Calculated properties

Compound	Case	Method	Remark	Result
Mo(C6H6)2 adsorbed on Mo(110) precovered with 4.6 O per nm²	1.75 nm² cell	optB88-vdW//rev-vdW-DF2	the same calculation in rev-vdW-DF2 missed its lab check on clean surfaces	adsorption energy (negative if bound) -1.75 eV; change in adsorption energy from the clean surface (positive if weaker) 0.13 eV
tBuNH2 adsorbed on α-cristobalite SiO2(101) with 2.4 OSiMe3 and 2.4 OH per nm²	coverage 0.61 per nm², intact	rev-vdW-DF2//r²SCAN+rVV10	not checked against measurements; distant slab atoms move, so it may depend on the cell's size; one of several forms of this termination	adsorption energy (negative if bound) -0.62 eV
W(CO)6 on the Si(100)-(2×1):Cl surface, one Cl on every dimer atom	molecularly adsorbed at 0.85 per nm²	RPBE-D3//r²SCAN+rVV10	not checked against measurements	adsorption energy (negative if bound) -0.15 eV
SiMe3F adsorbed on bare Ir(111)	coverage 0.98 per nm², intact	rev-vdW-DF2	the same calculation in r2SCAN+rVV10 missed its lab check	adsorption energy (negative if bound) -0.40 eV
Mo(CO)6 adsorbed at the bare (-111) face of monoclinic HfO2	molecularly adsorbed at 0.76 per nm²	RPBE-D3//r²SCAN+rVV10	not checked against measurements	adsorption energy (negative if bound) -0.64 eV
atomic N adsorbed on chlorinated rutile TiO2(110), with 2.6 terminal Cl and 2.6 bridging Cl per nm²	coverage 0.87 per nm²	RPBE-D3//r²SCAN+rVV10	not checked against measurements; depends on the slab's thickness; at best metastable, as a reacted form is lower in r2SCAN+rVV10; a bond of the surface opens	adsorption energy (negative if bound) -1.63 eV; adsorption energy (against half a free N2 molecule) 3.43 eV
O3 adsorbed on fluorinated monoclinic ZrO2(-111), with 18.0 F per nm²	coverage 0.75 per nm², intact	r²SCAN+rVV10	not checked against measurements; the surface is metastable, as it has a lower form	adsorption energy (negative if bound) -0.52 eV
atomic F adsorbed on fluorinated α-Al2O3(0001), with 15.3 bridging F per nm²	surface coverage 0.73 /nm²	HSE06-D3//r²SCAN+rVV10	not checked against measurements; the gap nearly closes, so it's sensitive to the cell and method; a bond of the surface opens	adsorption energy (negative if bound) -0.16 eV; adsorption energy (against half a free F2 molecule) 0.62 eV